DFT results

When atomic Cl_ads on the (111) face of Co (Fm3̄m, cubic) (non-reconstructed (332) vicinal, 11.3 Å terraces separated by close-packed type-B steps with triangular microfacets, Cl at the step in 2-fold coordination with edge Co, Cl–Cl spacing 7.3 Å along the step) is calculated with RPBE on rescaled PBEsol geometries (remark: not checked against measurements), the energy relative to its best terrace site is -0.37 eV.
We ran r²SCAN with semicore states on an O atom (bonded to 2 Ga and 1 Zn at 1.83 to 2.09 Å) in amorphous oxide of Ga and Zn in the atomic ratio 2:1 (quenched structure 8, no defects) (remark: such values missed their lab check; a learned potential made the glass) and found that its quadrupole coupling C_Q of ¹⁷O is -4.62 MHz.